Crystal; Symmetry; Case; Method; Remark; Result
antiparallel bilayer of H-WTe2 on PtS2 in AbC BaB stacking; -; site letters run upward, cations lowercase and anions uppercase, layers constrained to equal in-plane lattice constants; HSE06 on r2SCAN+rVV10 geometries; not checked against measurements; calculated electronic band gap 0.77 eV
aluminium nitride; -; Y_Al–Zr_Al, charge 0, spin 1/2, about Cs symmetry, nucleus: Al with 4 N at 1.86 to 1.90 Å, 3.21 Å from the atom with the most spin, mean of 2 alike; PBEsol on HSE06 geometries; -; Voronoi atomic spin population ρ 0.008 electrons
indium and lutetium co-doped zinc blende AlN, 8.33 at.% In and 8.33 at.% Lu on the cation sublattice; -; stress-free, Al₄₀In₄Lu₄N₄₈ SQS supercell, one configuration; HSE06 on r2SCAN+rVV10 geometries; not checked against measurements; ΔE relative to wurtzite 56.0 meV per formula unit
GaF₃(011̄2) with a single extra GaF₃ formula unit; -; reaction Ga* + 3 F* + 3 SiBr4(g) → GaBr3(g) + 3 SiFBr3(g) at the added Ga atom (originally bonded to 6 F), periodic surface cell, 2.01 nm² in area; r2SCAN+rVV10; this method missed its lab check on which materials etch; overall reaction energy per removed atom -0.21 eV
Mg on Mo's site in free-standing monolayer 2H-MoSe2; -; -; r2SCAN+rVV10; not checked against measurements; uncharged-defect formation energy (μ_Mg from hcp Mg, μ_Mo from bcc Mo) 2.87 eV
indium gallium oxide (amorphous, 1 In per 1 Ga); -; "O atom (bonded to 2 In and 1 Ga; 3.40 Å from the defect) at interstitial H (charge +1; as a hydroxyl; nearest metals In at 2.7 Å, In at 2.7 Å, In at 2.8 Å, Ga at 3.0 Å and Ga at 3.4 Å)"; LAK on r2SCAN geometries; "such values missed their lab check; a learned potential made the glass"; oxygen-17 quadrupolar coupling C_Q 5.16 MHz
O–O-preserving pathway for Hf–N cleavage by H₂O₂(aq) in a HfF₃-NHHf(OH)₃ cluster representing the oxidized surface of hafnium nitride; -; 3 additional explicit H₂O, etchant at 1 mol L⁻¹, path starting with binding of the new group at the metal center; LC-ωPBE-D3(BJ)/SMD//B3LYP-D4; "this method missed its lab check; the change with temperature is unreliable; the metal has fewer neighbors than in many solids, so may react far more easily than its film; the metal may hold too few waters; ωB97M-V's barriers on metals are below measured ones; forms with a further bridge, which can be much lower, were left out"; log10 of the pseudo-first-order Eyring rate constant per bond in s⁻¹ at 80 °C and 1 mol/L etchant 1.9
polar orthorhombic (Pca21) HfO2 with Al on 6.25% of the cation sites, Gd on 6.25% of the cation sites and compensating vacancies on 3.12% of the O sites; -; stress-free, one quasi-random Hf28Al2Gd2O62 cell; r2SCAN meta-GGA; "not checked against measurements; the polar phase is strongly distorted; the cell is held, and may deform if free"; average ion-clamped dielectric constant ε∞ 4.55
rutile tin(IV) oxide; No. 136; In_Sn–N_O, lowest-energy configuration for each charge state; r2SCAN meta-GGA; "the supercell may bias an open shell's anisotropy; not checked against measurements"; "lowest principal value of the elastic dipole tensor for q = +3, EF = E_VBM (positive = expansive) 3.9 eV; intermediate principal double-force moment of the defect (elastic dipole, positive = expansive), charge +3, Fermi level at the top of the valence band 17.5 eV; maximum principal elastic dipole, charge +3, EF − E_VBM = 0 (positive for expansion) 21.2 eV"
tantalum(IV) carbide; No. 225; Cu randomly substituted for Ta, Ta-site fraction 6%, overall site fraction 2.9/100, no phonons, direction-averaged; LDA + Kubo-Greenwood on PBEsol geometries; -; "residual resistivity ρ0 33.1 uOhm cm; residual resistivity per unit defect concentration 11 μΩ cm per % of sites"
regular Si-Si bond with added NH near the interface of SiO2 on Si(001); -; 0.2 Å into the a-SiO₂ from interface 2; HSE06 hybrid DFT; one site in one model; "M_tot (spin) for charge state +1 1 μ_B; Hirshfeld spin on the main spin-bearing atom, Si, q = +1 0.26 μ_B"
indium gallium oxide (amorphous, 1 In per 2 Ga); -; "Ga atom (bonded to 5 O; to 6 O without the defect; 3.88 Å from the defect) at an O vacancy (charge +2; the missing O was bonded to 2 In and 1 Ga; nearest metals In at 1.6 Å, Ga at 2.6 Å, In at 2.6 Å, Ga at 3.1 Å and Ga at 3.6 Å)"; r2SCAN meta-GGA; "such values missed their lab check; a learned potential made the glass; includes a lasting rearrangement of the glass"; "C_Q (e²qQ/h) of ⁷¹Ga 10.0 MHz; electric-field-gradient (EFG) asymmetry η 0.85"
palladium substituted for one aluminum atom 5.5 Å beneath the aluminum-terminated (110) surface of gamma TiAl; -; (hkl) based on the 4-atom cell; RPBE on rescaled rev-vdW-DF2 geometries; the same calculation in rev-vdW-DF2 missed its lab check on pure metals; ΔE_sub (Pd from Pd(s), Al to Al(s)) -0.32 eV
carbon on the oxygen site with added hydrogen near the interface of a-HfO₂ on a-InGa₃Zn₂O₈; -; 1.9 Å into the a-InGa₃Zn₂O₈ from interface 1; HISS; "one site in one model; includes a wider rearrangement of the stack; an unsure charge correction; the passivant doesn't stay bonded at the defect; not checked against measurements"; "energy required to remove the H atom to a free atom, with the Fermi level at the VBM of amorphous InGa₃Zn₂O₈ 6.01 eV; Eb(H) at EF = midgap of a-InGa₃Zn₂O₈ (vs. free H atom, Eb > 0 means bound) 4.11 eV"
clean (110) surface of tungsten; -; "band of the C-O stretch of CO bonded to Mo (the highest in wavenumber of 3 such; one mode per cell) at the reacting site after the step Mo(CO)6 → Mo(CO)5* + CO*, computational cell 1.1 nm² in area"; rev-vdW-DF2; "such values missed their lab check in r2SCAN+rVV10; the product may have lower forms"; wave number (harmonic) 2040 cm-1
clean (110) surface of Ta; -; "reaction Cl* + SiMe3* → SiMe3Cl (ligand's removal by a reducing agent's fragment; following SiMe3Cl → SiMe3* + Cl*; the grafted Si is bonded to three Ta of the surface), slab model with a 1.23 nm² lateral cell"; RPBE//r2SCAN+rVV10; not checked against measurements; reaction energy to the separated products 1.15 eV
clean wz-ZnO(101̄0) surface; -; ordered monolayer of the phosphonic acid C11H23O3P (R-PO(OH)2 → RPO3H* + H*, R = undec-10-enyl, H* on a surface anion); r2SCAN+rVV10 on rev-vdW-DF2 geometries; "this kind of calculation missed its lab check; at one density or more, a proton has passed between the heads, so the equation gives their average form; at one density or more, protons moved, so the layer isn't quite the equation's product"; molecular areal density of lowest energy per molecule (candidates 2.39, 2.98 and 3.98) 2.39 molecules/nm²
amorphous In-Ga oxide (In:Ga = 3:1); -; "Ga atom (bonded to 4 O; 3.10 Å from the defect) at interstitial H (charge +1; as a hydroxyl; nearest metals Ga at 2.2 Å, In at 2.6 Å, In at 3.0 Å, Ga at 3.1 Å and In at 3.2 Å)"; r2SCAN meta-GGA; "such values missed their lab check; a learned potential made the glass; the sign means little, as η is near 1"; "C_Q (e²qQ/h) of ⁷¹Ga 20.5 MHz; electric-field-gradient (EFG) asymmetry η 0.96"
Mo₃Al; No. 223; Cr₃Si structure, sheared on the (001) plane in the [010] direction, all other stresses zero; r2SCAN meta-GGA; -; "relative volume change at 1.4% shear strain 0.0 %; relative volume change at 3.5% shear strain 0.1 %; relative volume change at 7% shear strain 0.2 %; relative volume change at 10.5% shear strain 0.5 %; relative volume change at 14% shear strain 0.8 %; relative volume change at 17.5% shear strain 1.2 %"
fluorinated β-Ga2O3(010), with 11.6 F per nm²; -; ligand transfer F* + CH3COCl → Cl* + CH3COF, which hands Cl to a top Ga atom (originally bonded to 3 F and 2 O), 1.37 nm² cell; r2SCAN+rVV10; "the saddle covers only part of the step; the surface is metastable, as it has a lower form"; "Cl-Ga separation at the saddle point (bond formed in the reaction) 2.24 angstrom; C-F separation at the saddle point (bond formed in the reaction) 2.12 angstrom; r(C-Cl) at the TS, bond broken 2.58 angstrom; ν_imag of the transition state (lower bound) 42 cm-1"
alpha-quartz silicon(IV) oxide; -; Zr_Si–Zr_Si, charge -1, spin 1/2, about C1 symmetry, nucleus: O with 2 Zr at 1.93 to 1.98 Å, 1.98 Å from the atom with the most spin; DD-PBE0 on HSE06 geometries; a lower, rearranged state exists; "isotropic hyperfine parameter a for ¹⁷O -0.89 MHz; anisotropic ¹⁷O hyperfine coupling constant b (A∥ = a + 2b) -10.4 MHz; Voronoi atomic spin population ρ 0.080 electrons"
β-trisilicon tetranitride; -; Hf_Si–V_N, q = -3, 3-fold coordinated N site, host N–Si bond lengths 1.73–1.74 Å; r2SCAN meta-GGA; the vacancy's electrons may be shared out unevenly; "q_Bader(Si) averaged over 2 atoms 2.0 Å from the defect center 1.66 e; Bader charge on a single N atom at 2.4 Å from the defect centre -2.19 e; q_Bader(N) averaged over 2 atoms 2.5 Å from the defect center -2.19 e; Bader charge on a single Si atom at 2.7 Å from the defect centre 2.61 e; q_Bader(N) averaged over 2 atoms 3.1 Å from the defect center -2.33 e; q_Bader(Si) averaged over 2 atoms 3.2 Å from the defect center 3.08 e"
C2H4 adsorbed on GaN(0001), with NH2 on three in four of the top Ga atoms and NH3 on the rest; -; coverage 0.95 per nm², intact; rev-vdW-DF2//r2SCAN+rVV10; "not checked against measurements; the slab has an unscreened polarization field"; adsorption energy E_ads (negative = exothermic) -0.20 eV
Mg_4 on clean GaAs(110); -; best structure from the search, no reaction with the substrate; DFT (PBEsol); "the same calculation in r2SCAN+rVV10 missed its lab check; may include a change of the surface itself; a larger cell may hold a lower, longer shape; the flat form isn't level"; energy required to detach a single atom from the cluster onto the bare surface as an isolated adatom -0.17 eV
reaction Al(CH₃)₂Cl* → Al(CH₃)Cl* + CH₃* on Al/Sc-terminated Al₃Sc(111) precovered with 4.3 N(CH₃)₂ per nm²; -; slab area 1.16 × 10⁻¹⁴ cm² per cell; rev-vdW-DF2; "this method missed its lab check on clean surfaces' barriers; the saddle has no imaginary mode on a rigid slab; the layer rearranges into a higher form than its reference, and a lower one may exist"; "TS energy vs. gas-phase reactant 0.87 eV; ΔETS relative to the clean surface (gas-phase reference for both) 1.86 eV"
H_i defect in amorphous In-Si oxide, cation ratio In:Si = 5:1; -; site-averaged value; HSE06 hybrid DFT; "a learned potential made the glass; not checked against measurements; some of its traps are shallow in r2SCAN, and may ionise in a larger cell"; reaction energy ΔE for converting the hydride to OH beside two trapped electrons in the -1 charge state -0.74 eV
Hf₀.₅Zr₀.₅O₂ in the centrosymmetric orthorhombic Pbcn structure with lanthanum substituting for 6.25% of the cations and chlorine for 3.12% of the anions; -; stress-free, Hf₁₅Zr₁₅La₂O₆₂Cl₂ SQS supercell, one configuration; r2SCAN+rVV10; -; "Q_Bader(La), mean 2.17 e; Q_Bader(Hf), mean 2.73 e; Q_Bader(Zr), mean 2.68 e; Q_Bader(Cl), mean -0.72 e; Q_Bader(O), mean -1.35 e"
Ho-doped polar orthorhombic Hf₀.₅Zr₀.₅O₂ (Pca2₁) with Ho on 12.5% of cation sites and charge-compensating vacancies on 3.12% of O sites; -; stress-free, Hf₁₄Zr₁₄Ho₄O₆₂ SQS supercell, one configuration; r2SCAN meta-GGA; not checked against measurements; average ion-clamped dielectric constant ε∞ 4.72
amorphous 1:4:1 indium-gallium-zinc oxide; -; "O atom (neighbours Ga at 1.83 Å (which has 4 O), Ga at 1.84 Å (3 O), In at 2.15 Å (5 O); 2.96 Å from the defect) at an O vacancy holding one H (charge 0; as H on metal; the missing O was bonded to 1 In and 2 Ga; nearest metals Ga at 1.7 Å, Ga at 1.9 Å, In at 2.4 Å, Ga at 3.4 Å and Zn at 3.5 Å)"; HSE06 on r2SCAN geometries; "a learned potential made the glass; it may ionize in a larger cell; this form is never the stable one in HSE06"; "s-projected atomic spin population (PAW sphere) 0.008 electrons; spin-up minus spin-down p occupancy of the atom's PAW sphere 0.039 electrons"
oxygen vacancy (V_O) in amorphous indium tin zinc oxide with In:Sn:Zn = 3:1:2; -; site-averaged value; HISS; "a learned potential made the glass; leaves out levels buried in the valence band, so may be too shallow; some of its traps are shallow in r2SCAN, and may ionise in a larger cell"; occupied defect Kohn–Sham eigenvalue relative to the CBM, charge 0 -1.34 eV
monoclinic (P21/c) HfO2 with Sc on 3.12% of the cation sites and P on 3.12% of the cation sites; -; stress-free, one quasi-random Hf30ScPO64 cell; r2SCAN+rVV10; -; "effective coordination number of scandium 6.4; average bond length of Sc 2.145 angstrom; effective coordination number of hafnium 6.5; average bond length of Hf 2.118 angstrom; effective coordination number of phosphorus 4.0; average bond length of P 1.555 angstrom"
gaseous Al(NMe3); -; name: (trimethylamine)aluminium; binary-encounter-Bethe (BEB) theory on Hartree-Fock orbitals with an ωB97M-V threshold; this method missed its lab check; maximum total ionisation cross section by electron impact 15.9 Å²